DFT results

CuZn3InS5 in P1, Si substituting for In (site 1 of 2), 1 in 4 by HISS (remark: doubtful: the cell isn't fully relaxed) => calculated width of the largest electronic gap close to E_F 1.574 eV, calculated energy of the lowest unoccupied state relative to the highest occupied state 1.086 eV, total spin moment m_s of the cell 1 μB, largest on-site spin moment 0.257 μB
Ag1 Ga2 In1 in P4/mmm by r²SCAN+SOC => N(E) within ~0.4 eV of E_F 0.350 states/eV per atom
O8 Si3 Zn2 in C2/m, gallium dopant on a zinc site (Ga_Zn), 1/6 substitution by r2SCAN => total spin moment m_s of the cell 1 μB, largest on-site spin moment 0.155 μB
cadmium diarsenide (1 1 0) in Pna21, slab thickness = 9.9 Å by PET-OMAD-S+D3(BJ) (machine-learned potential) => specific surface energy 0.6 J/m^2
As1 Ga6 N3 P2 in Pm, neutral lithium interstitial (Li_i), 24-atom host supercell by r2SCAN => max. displacement of host atoms 0.185 Å
Ir1 Ta1 in Pmma, antimony dopant on a tantalum site (Sb_Ta) (site 1 of 2), 1/12 substitution by r2SCAN => N(E) within ~0.4 eV of E_F 0.690 states/eV per atom
Al3 Cu8 in C2/m by vdW-DF3-opt2 => calculated E_gap 0.0 eV
Ag4 Sc1 Y1 (1 1 0) in P4/mmm, slab thickness = 10.1 Å by r2SCAN => vacuum work function 3.8 eV
Mn1 Ni3 (1 0 0) in I4/mmm, slab thickness = 8.8 Å by GAM (remark: doubtful: it includes the strain energy of another functional's geometry) => specific surface energy 2.0 J/m^2
Ca1 Mg1 P2 Sr1 in Cmc21 by HSE06 => unit-cell edge length a 4.264 Å, cell length b 16.57 Å, c-axis lattice parameter 7.053 Å, mass density 2.853 g cm⁻³, average nearest-neighbour interatomic distance 2.735 Å, min. internuclear distance 2.542 Å
silver aluminium oxide in Pna21, sodium dopant on a silver site (Na_Ag), 1/8 substitution by r2SCAN => energy of substitution -2.9 eV
Se8 Sn1 Ti2 Zr1 in C2/m, neutral selenium monovacancy (V_Se) (next to 1 Sn, 1 Ti and 1 Zr), 36-atom host supercell by r²SCAN+D3(BJ) => N(E) within ~0.4 eV of E_F 0.159 states/eV per atom
B2 NiAl in Pm-3m, Sc substituting for Ni, 1 in 16 by r²SCAN-L => N(E) within ~0.4 eV of E_F 0.498 states/eV per atom
Ba2 Ga3 Sn5 in P-4m2, neutral barium monovacancy (V_Ba), 30-atom host supercell by GAM => N(E) within ~0.4 eV of E_F 0.471 states/eV per atom
Al8 In1 in I4/mmm by SevenNet-0 (machine-learned potential) => wavenumber of the lowest-lying optical phonon at the Brillouin zone centre (negative if imaginary) 55.03 cm⁻¹
CaAuAl in P-62m, (10-10) surface, 18.5 Å film by r2SCAN => N(E) within ~0.2 eV of E_F 0.469 states/eV per atom